## Si4C [#12]
SCAN+rVV10 results
density of states within about 0.4 eV of the Fermi level: 0.115 states/eV per atom

## V3B2 [P4/mbm], Cd substituting for V (12-fold site), 1 in 18
r2SCAN+SOC results
density of states within about 0.4 eV of the Fermi level: 0.395 states/eV per atom

## B11 AuTi, As-for-Au substitution, 1 in 16
r2SCAN+SOC results
density of states within about 0.4 eV of the Fermi level: 0.543 states/eV per atom

## filled skutterudite Fe4NdP12
PBEsol results
density of states within about 0.4 eV of the Fermi level: 0.832 states/eV per atom
spin polarisation near the Fermi level: 38.22 %
largest spin moment on one atom: 2.856 μB

## SnPd2SrP [#42]
PBEsol results
density of states within about 0.4 eV of the Fermi level: 0.454 states/eV per atom

## rhombohedral barium bismuthate [#148]
rMS-RPBEl results
density of states within about 0.4 eV of the Fermi level: 0.089 states/eV per atom

## FeCu2GeSe4 [#42], Ni-for-Cu substitution, 1 in 8
PBEsol results
density of states within about 0.4 eV of the Fermi level: 0.471 states/eV per atom
net spin moment of the cell: 0.000 μB
largest spin moment on one atom: 2.908 μB

## D022 niobium trialuminide, vanadium-for-Al substitution (site 2 of 2), 1 in 27
HSE06 results
density of states within about 0.4 eV of the Fermi level: 0.144 states/eV per atom
spin polarisation near the Fermi level: 41.89 %
net spin moment of the cell: 1.83 μB
largest spin moment on one atom: 2.121 μB

## Pd6TiSr [#123], neutral vacant Sr site, 32-atom cell
HSE06 results
density of states within about 0.4 eV of the Fermi level: 0.372 states/eV per atom

## Ca2Cu8Sb3As [Amm2]
r2SCAN results
density of states within about 0.4 eV of the Fermi level: 0.240 states/eV per atom
energy of mixing from CaCu4Sb2 and CaCu4As2 in the P42/mnm structure: 6.176 meV/atom

## AlCuPtRh [#216], Ag-for-Cu substitution, 1 in 8
r2SCAN results
density of states within about 0.4 eV of the Fermi level: 0.392 states/eV per atom

## RhRuBaP2 [#119], neutral vacant Ru site, 25-atom cell
r2SCAN results
density of states within about 0.4 eV of the Fermi level: 0.399 states/eV per atom

## Ni2Cu2Ca3As4 [#164], neutral vacant Ni site, 33-atom cell
HSE06 results
density of states within about 0.4 eV of the Fermi level: 0.306 states/eV per atom

## Ga2MgSrBaAs4 [#8]
OFR2 results
density of states within about 0.4 eV of the Fermi level: 0.139 states/eV per atom

## InTi3S6 [#148], neutral interstitial Ti, 40-atom cell
LDA results
density of states within about 0.4 eV of the Fermi level: 0.482 states/eV per atom

## Hf4SiN3 [#194], neutral Si antisite on the N site (site 1 of 2), 64-atom cell
r2SCAN results
density of states within about 0.4 eV of the Fermi level: 0.325 states/eV per atom